DFT results

We ran PBEsol on HSE06 geometries on the point defect Fe_Ge in diamond-cubic Ge (at the measured lattice, charge -2, spin 2, about D2d symmetry, nucleus: Ge with 4 Ge at 2.44 to 2.45 Å, 6.18 Å from the atom with the most spin, mean of 8 alike) (remark: another electronic state than HSE06's; the isotropic part lacks core polarization) and found that its isotropic hyperfine coupling A_iso of the ⁷³Ge nucleus is -3.10 MHz and its uniaxial part (A∥ − A_iso)/2 of the Ge-73 hyperfine tensor is -0.17 MHz.

We ran DFT-HSE06 on Zn on Si's site in zinc-blende SiGe [F-43m] (an ordered alloy, charge 0, spin 1, about C3v symmetry, nucleus: Ge with 1 Zn at 2.37 Å and 3 Si at 2.39 Å, 3.99 Å from the atom with the most spin) (remark: probably depends on the cell's size; rough, as it's sensitive to the k-mesh; the isotropic part lacks core polarization) and found that its isotropic hyperfine coupling A_iso of the ⁷³Ge nucleus is 3.95 MHz and its uniaxial part (A∥ − A_iso)/2 of the Ge-73 hyperfine tensor is 0.34 MHz.

When the point defect Fe_Ge in argutite (GeO2) (charge +1, spin 3/2, about D2h symmetry, nucleus: Ge with 6 O at 1.86 to 1.90 Å, 2.89 Å from the atom with the most spin, mean of 2 alike) is calculated with DFT-HSE06 (remark: the isotropic part lacks core polarization), the isotropic hyperfine coupling A_iso of the ⁷³Ge nucleus is -4.36 MHz and the uniaxial part (A∥ − A_iso)/2 of the Ge-73 hyperfine tensor is -0.31 MHz.